According to r²SCAN with HSE06 band edges, La on Pd's site in La2Pd2O5 [P42/m] (remark: further charges may be stable) has a transition level ε(1+/0) measured from the VBM of 2.08 eV and a transition level ε(1+/0) measured down from the CBM of 0.79 eV.
At the HSE06 level, Sn_Bi in Bi2 O11 Ti4 [C2/c, no. 15] shows a transition level ε(1+/1-) measured from the VBM of 2.08 eV and a transition level ε(1+/1-) measured down from the CBM of 1.51 eV.
At the HSE06 level, Y_Zr-Y_Zr in monoclinic ZrO2 shows a transition level ε(0/2-) measured from the VBM of 1.14 eV and a transition level ε(0/2-) measured down from the CBM of 4.07 eV.
According to r²SCAN with HSE06 band edges, V_Ge in MgAgAs-type TiPtGe (remark: further charges may be stable) has a transition level ε(1+/0) measured from the VBM of 0.55 eV, a transition level ε(1+/0) measured down from the CBM of 1.07 eV, a transition level ε(0/1-) measured from the VBM of 0.60 eV, a transition level ε(0/1-) measured down from the CBM of 1.03 eV, a transition level ε(1-/2-) measured from the VBM of 0.93 eV and a transition level ε(1-/2-) measured down from the CBM of 0.69 eV.